Task: estimate the r2SCAN result for O in an interstitial position (Oᵢ) in Co (Fm-3m, cubic) (108-site supercell).
Answer: μ(O) 0.17 μ_B

Task: estimate the r2SCAN result for O substituting for Si at an extrinsic stacking fault (ESF) on (111) in SiC (F-43m, cubic) (charge 0).
Answer: magnetic moment of the oxygen atom on the lattice site closest to the fault 0.00 μ_B and μ(O) far from the fault 0.00 μ_B